Simulation summary

compound, space group, case, method, E_vac − E_F [eV], measured
LaIr2Al2, P4/nmm, (103) surface, r²SCAN, 3.92, -
orthorhombic Se5Y(011), "Cmcm, No. 63", -, r2SCAN+rVV10, 5.37, -
hexagonal Hf(20-21), "P6/mmm, No. 191", -, r²SCAN, 3.29, "Hf (P63/mmc): work function = 3.53 eV (Richardson plot, bulk metal, thermionic emission)"
HoRh3Si7, R-3c, (11-20) surface, r2SCAN+rVV10, 4.65, -
Cu3Au-type Cu3Pd(111), -, -, r²SCAN, 4.78, -
orthorhombic Mg4PdY(212), "Pmma, No. 51", -, r²SCAN, 3.72, -
tetragonal AgTb5Tl4(105), "P4/mmm, No. 123", -, r²SCAN, 3.65, -
LaPdZnSi2, I-4m2, (112) surface, r²SCAN, 4.03, -
D019 Fe3Ga, P63/mmc, (0001) surface, r²SCAN, 4.80, -
TlEr3Te2, C2/m, (10-1) surface, r2SCAN+rVV10, 3.70, -
La5Fe2B6, R-3m, (0001) surface, r2SCAN+rVV10, 3.07, -
tetragonal Bi2Li2Sr(112), "P4/nmm, No. 129", -, r²SCAN, 4.00, -
MgZr8, Cmcm, (221) surface, r²SCAN, 3.46, -
tetragonal Mo2O6Sc(101), "P4_2/mnm, No. 136", -, r²SCAN, 5.26, -
tetragonal Mo4N3(100), "I4/mmm, No. 139", -, r²SCAN, 3.99, -
tetragonal Fe3Si(110), "P4/mmm, No. 123", -, r²SCAN, 4.71, -
monoclinic CuGe3Sc3(113), "C2/m, No. 12", -, r²SCAN, 4.18, -
orthorhombic Al3Pt4Sc2(001), "Cmce, No. 64", -, r²SCAN, 4.06, -
cubic CdHPd3(111), "Pm-3m, No. 221", -, r²SCAN, 4.87, -
tetragonal AlCoFe4(110), "P4/mmm, No. 123", -, r²SCAN, 4.81, -
trigonal Al3Ru2(02-21), "P-3m1, No. 164", -, r²SCAN, 4.44, -
DyRh2Si2, P4/nmm, (103) surface, r²SCAN, 4.21, -
orthorhombic CuSi4Zr2(021), "Cmcm, No. 63", -, r2SCAN+rVV10, 4.64, -
tetragonal Fe5Ga2Si(001), "I4/mmm, No. 139", -, r²SCAN, 4.19, -
V5GaC2, Immm, (013) surface, r2SCAN+rVV10, 3.97, -
bcc Fe, Im-3m, (310) surface, r²SCAN, 4.00, Fe (Im-3m): work function = 4.62 eV
orthorhombic CuLi3Ni4(001), "Pmna, No. 53", -, r²SCAN, 2.36, -
monoclinic BeSe5Y6(11-1), "C2/m, No. 12", -, r²SCAN, 2.39, -
orthorhombic NiPd2Te2(010), "Ibam, No. 72", no spin, r2SCAN+rVV10, 4.68, -
EuGe2-type CaSi2(10-11), -, -, r²SCAN, 3.58, -
orthorhombic HfNTi(010), "Pmn2_1, No. 31", -, r²SCAN, 3.29, -
D022 Al3Nb(110), -, -, r2SCAN+rVV10, 4.13, -